## Ga2AsBi (I-42d)
DFT (PBEsol) results
compression modulus: 53 GPa

## GaAl2BAs4 (No. 25)
PET-OMAD-S (machine-learned potential) results
compression modulus: 77 GPa

## LaAg2GeSi (I4mm)
DFT (PBEsol) results
compression modulus: 100 GPa

## TlAlGa4Ni6 (No. 139)
hybrid DFT (HSE06) results
compression modulus: 158 GPa

## SnIn2STe2 (No. 156)
DFT (PBEsol) results
compression modulus: 43 GPa

## GaHf2N (No. 194)
hybrid DFT (HSE06) results
compression modulus: 171 GPa

## Al2GaIn3As6 (No. 115)
DFT (PBEsol) results
compression modulus: 63 GPa

## W2MoN3 (No. 155)
HSE12s results
compression modulus: 429 GPa

## Ag2NiGd3 (No. 123)
DFT (r2SCAN) results
compression modulus: 72 GPa

## CrTi5 (No. 65)
DFT (PBEsol) results
compression modulus: 129 GPa

## Ir3SrB2 (No. 191)
SG4 results
compression modulus: 242 GPa

## Cd3Be3S5Se (No. 156)
DFT (PBEsol) results
compression modulus: 69 GPa

## Mo2TiSb (No. 40)
DFT (PBEsol) results
compression modulus: 207 GPa

## Pt3CaSi (No. 107)
DFT (PBEsol) results
compression modulus: 159 GPa

## MgAgCa2 (No. 38)
DFT (PBEsol) results
compression modulus: 30 GPa

## Au3Ag3Al2 (P-62m)
DFT (PBEsol) results
compression modulus: 134 GPa